| Formula | Symmetry | Method | Computed energy band gap [eV] |
|---|---|---|---|
| ordered In$_{0.625}$Ga$_{0.375}$As | C2/m, #12 | OFR2 | 0.00 |